Computed values

Crystal & Case & Method & Remark & Result \\
\hline
α-cristobalite SiO2(101) with 4.9 single silanols per nm² & ordered monolayer of the silanetriol C12H25F3O3Si (O-H* + R-Si(OH)3 → O-Si(OH)2R* + H2O, R = 12,12,12-trifluorododecyl) & BEEF-vdW on rev-vdW-DF2 geometries & not checked against measurements; the silanes aren't cross-linked; a small difference, which magnifies errors & reaction energy ΔEr per molecule inserted into the monolayer (from 2.45 to 4.90 molecules/nm², negative if downhill) -0.8 eV \\
amorphous Si₂N₂O with surface coverages of 1.7 nm⁻² for NH₂, 3.4 nm⁻² for OH and 3.4 nm⁻² for NH & reaction N-H* + AsH3 → N-AsH2* + H2, 1.18 nm² cell, gas at 10 Pa & transition-state theory on ωB97M-V//r²SCAN+rVV10 & r2SCAN+rVV10 missed its lab check on sticking probabilities; its edge-sharing tetrahedra may be unusually reactive; one patch of a glass that a learned potential made; the slab has a lower form; with estimated vibrations & log10 of the first-order rate constant for reaction of the adsorbed species, in s⁻¹, at 250 °C -11.7 \\
reactant complex (RC) of the oxidative addition W(CO)₅(g) + CH₃CH₂I(g) → W(C₂H₅)I(CO)₅(g) & singlet & ωB97X-D3(BJ) & - & r_C–I (bond cleaved in the reaction) 2.13 Å; bond order (Mayer) of the C–I bond broken on going from reactants to products 0.99; W–C distance (bond formed in the reaction) 3.91 Å; MBO(W–C) for the bond formed during the reaction 0.00; W–I distance (bond formed in the reaction) 2.79 Å; MBO(W–I) for the bond formed during the reaction 0.49 \\
gaseous SiH(NCO)⁻ & doublet, anion of: hydrido(isocyanato)silicon & ωB97X-D3(BJ) & - & Hirshfeld charge on Si -0.34 e; Hirshfeld charge on H -0.16 e; Hirshfeld charge on the isocyanato ligand -0.49 e; Hirshfeld ρs(Si) 0.84; Hirshfeld ρs(H) 0.04; Hirshfeld spin population on the isocyanato ligand 0.12 \\
Ni atom inserted into amorphous Al₂O₃ & Fermi level at mid-gap & HSE06 on r²SCAN geometries & not checked against measurements; a learned potential made the glass & energetically favored charge state 2 e \\
Si3Ge (P-4m2) with Sb on 4.17% of the Si sites (1.5×10²¹ cm⁻³) & ordered alloy, periodic array of neutral dopants, site beside 2 Si and 2 Ge, at the undoped r2SCAN lattice, site symmetry mm2, no spin-orbit coupling & LAK on r²SCAN geometries & not checked against measurements; another form is close in energy, and other methods may prefer it & height of the Fermi level above the conduction band bottom for rigid-band doping of the pure crystal to the same free-electron density 0.499 eV; Fermi-level DOS of the undoped crystal in the rigid-band approximation (RBA) at the same electron density n 7.3e+21 per eV per cm³ \\
gaseous [ZnH(NH2)]2 & - & PBE0-D3(BJ) & - & electric dipole moment 0.12 D; energy of the highest occupied molecular orbital -6.85 eV; calculated E_gap (HOMO-LUMO) 6.29 eV; ZPE correction to the electronic energy 170.9 kJ/mol; standard molar entropy at 298 K 350 J/(mol K); harmonic wavenumber of the strongest infrared band 1889 cm-1 \\
Mn substituting for Mo at the (112)[1-10] symmetric tilt grain boundary in C11b MoSi2 & 1.22 solute atoms per nm² & LDA + Landauer transport & the same calculation in r2SCAN missed its lab check on pure metals' clean boundaries; the functionals differ widely on the added resistance; what a magnetic solute adds depends strongly on the functional; the functionals differ on the solute's moment; may not be converged; sensitive to the cell, as the crystal has few channels; its magnetic state is unsure & spin-up specific resistance 29.6 fΩ m²; spin-down resistance-area product 29.6 fΩ m² \\